Calculations on orthorhombic Fe5Hg (Cmmm) with GGA-PBEsol yield a density of states N(E) averaged over approximately E_F ± 0.2 eV of 0.747 states/eV per atom, a near-E_F spin polarization of -31.56 % and a highest spin magnetic moment among all atomic sites of 2.561 μ_B. With PBEsol+SOC, we obtain for trigonal FeCoNi (P3m1) (at the lattice parameters of RuCoNi) a density of states N(E) averaged over approximately E_F ± 0.2 eV of 1.228 states/eV per atom, a highest spin magnetic moment among all atomic sites of 2.549 μ_B and a largest magnitude of the atomic orbital moment μ_L of 0.086 μ_B. Calculations on orthorhombic Y2CuGe6 (Amm2) with r²SCAN yield a density of states N(E) averaged over approximately E_F ± 0.2 eV of 0.212 states/eV per atom. With OFR2, we obtain for orthorhombic WVTe4 (Cmm2) a density of states N(E) averaged over approximately E_F ± 0.2 eV of 0.631 states/eV per atom.